Calculated properties

When SnSi5C6 in P3m1 (+2.4% biaxial strain in the (0001) plane) is calculated with GLLB-SC, the mean electron mass is 0.43 electron masses. We ran revPBE on fluorite-type CoSi2 (ε_biax = -1.5% in the (110) plane) and found that its density of states within about 0.2 eV of the Fermi level is 0.354 states/eV per atom, its mean Fermi velocity is 7.199 10⁵ m/s, its energy relative to the unstrained cell is 5.931 meV/atom and its mean in-plane stress, positive in tension is -4.909 GPa. When Li2SbOF5 in #144 (ε_biax = -1.6% in the (0001) plane) is calculated with HSE06@PBE, the theoretical smallest direct gap is 4.472 eV. We ran WC on LiAg2Al in #123 (ε_biax = +1% in the (001) plane) and found that its density of states within about 0.2 eV of the Fermi level is 0.256 states/eV per atom and its mean Fermi velocity is 12.04 10⁵ m/s. We ran HSEsol on an ultrathin sheet of VFeBr6 (+1.6% in-plane biaxial strain) (remark: not the ground state) and found that its net moment is 0.88 μB per atom. When CoNi3Si8 in #12 (ε_biax = +2% in the (100) plane) is calculated with CHGNet 0.3.0 (machine-learned potential), the volume is 13.2 Å³ per atom. We ran MACE-MPA-0 (machine-learned potential) on Nb4WSi in #124 and found that its lowest optical phonon at the zone centre (negative if imaginary) is 60.73 cm⁻¹. When an ultrathin sheet of GaSe (uniaxially strained by +1% along a shortest lattice vector, transverse dimensions unchanged) is calculated with r²SCAN, the energy relative to the unstrained cell is 0.612 meV/atom and the uniaxial stress, positive in tension is 0.801 N/m. When chalcopyrite AgAlSe2 (+3% biaxial (110) strain at constant perpendicular cell length) is calculated with PET-MAD-S 1.6 (machine-learned potential) (remark: without LO-TO splitting), the top optical phonon is 333 cm⁻¹. We ran GGA-PBEsol on Rb2OsCl3Br3 in #42 and found that its energy of formation is -1.15 eV per atom. When RuCoSi4 in #166 (pressurized to 8 GPa) is calculated with GGA-PBEsol, the change in volume is -3.850 %. When Sr2TiHfO6 in P4/mmm is calculated with GGA-PBEsol, the volume is 12.8 Å³ per atom. We ran SevenNet-l3i5 (machine-learned potential) on an ultrathin sheet of Sb2Ge3O9 (uniaxial strain of +1.5% in the sheet plane, transverse to the shortest primitive vector, no Poisson relaxation) and found that its energy relative to the unstrained cell is 0.447 meV/atom and its uniaxial stress, positive in tension is 0.291 N/m. We ran GGA-PBE on zinc-blende AlN and found that its energy relative to the P63/mmc structure is -93.90 meV/atom. We ran GGA-PBEsol on Co5PdNi4 in #156 and found that its density of states within about 0.2 eV of the Fermi level is 1.037 states/eV per atom, its spin polarisation near the Fermi level is -68.28 % and its largest spin moment on one atom is 1.751 μB. We ran PET-OMAD-S (machine-learned potential) on ZnGaAlO4 in #74 (+1% biaxial (001) strain at constant perpendicular cell length) and found that its energy relative to the unstrained cell is 2.511 meV/atom and its mean in-plane stress, positive in tension is 3.985 GPa.